First-principles data

Compound  Case  Theory  Remark  NQCC C_Q for ¹⁷O [MHz]
amorphous InGaZnO4 of low density (5.53 g/cm³)  O atom (bonded to 2 Ga and 1 Zn; 2.67 Å from the defect) at an O vacancy (charge +2; the missing O was bonded to 2 In and 1 Zn; nearest metals Zn at 2.8 Å, In at 2.9 Å, Zn at 3.2 Å, In at 3.3 Å and Ga at 3.6 Å)  LAK on r2SCAN geometries  such values missed their lab check; a learned potential made the glass  4.62